{"compound": "SnSi4C5", "space_group": "I-4m2", "method": "vdW-DF-C09", "average electron effective mass [m0]": 0.29}
{"compound": "L21 Co2FeSi", "method": "PBE", "remark": "doubtful", "DOS within ~0.2 eV of EF [states/eV per atom]": 0.741, "spin polarization around the Fermi energy [%]": -50.34}
{"compound": "TiNi", "space_group": "P4/nmm", "method": "optB86b-vdW", "density of states at the Fermi level [states/eV per atom]": 1.138, "mean magnitude of the group velocity on the Fermi surface [10⁵ m/s]": 2.055}
{"compound": "2H-AgGaO2", "space_group": "P63/mmc", "method": "PBE", "lowest q = 0 optical phonon frequency ν_opt (minus sign if imaginary) [cm-1]": 38.08, "one-third of the trace of the high-frequency dielectric tensor": 6.099, "long-wavelength index of refraction (isotropic average)": 2.470}
{"compound": "CoFe", "space_group": "Pm-3m", "method": "PBEsol", "ρ [g/cm3]": 8.709, "mean distance to the closest neighbouring atom [Å]": 2.422, "length of lattice vector a [Å]": 2.797, "shortest distance between cobalt and a neighbouring atom [Å]": 2.422, "lab value": "density = 8.23 g/cm³ (wairauite, calculated from X-ray cell), a = 2.857 Å (CsCl type)"}
{"compound": "ZrMoC2", "space_group": "P4/mmm", "system": "(001) in-plane biaxial strain of -0.75%", "method": "r2SCAN", "cell volume per atom [Å^3/atom]": 11.4}
{"compound": "LiMgSn", "space_group": "P63/mmc", "method": "PBEsol", "length of lattice vector a [Å]": 4.893, "lattice parameter c [Å]": 6.233, "ρ [g/cm3]": 3.853, "mean distance to the closest neighbouring atom [Å]": 2.922}
{"compound": "VTa3Si4", "space_group": "Pmmm", "method": "LDA", "remark": "doubtful: it includes the strain energy of another functional's geometry", "enthalpy of formation [eV per atom]": -0.29}